| compound | space group | theory | result |
|---|---|---|---|
| orthorhombic CuRhTa | #44 | r²SCAN | crystal density 13.41 g/cm³; decomposition energy (negative if stable) 21 meV per atom; crystal binding energy relative to isolated atoms 6.10 eV atom⁻¹; density of states at the Fermi level 0.58 per eV per atom |
| triclinic AlBCoCrSe6 | #2 | r2SCAN+rVV10 | crystal density 5.00 g/cm³; decomposition energy (negative if stable) 139 meV per atom; crystal binding energy relative to isolated atoms 3.98 eV atom⁻¹ |
| Ca2CuIn | P21/m | r²SCAN | crystal density 4.02 g/cm³; decomposition energy (negative if stable) 67 meV per atom; crystal binding energy relative to isolated atoms 2.92 eV atom⁻¹; density of states at the Fermi level 0.62 per eV per atom |
| triclinic InLaN5Sc3 | #1 | r²SCAN | crystal density 5.65 g/cm³; decomposition energy (negative if stable) 96 meV per atom; crystal binding energy relative to isolated atoms 5.77 eV atom⁻¹ |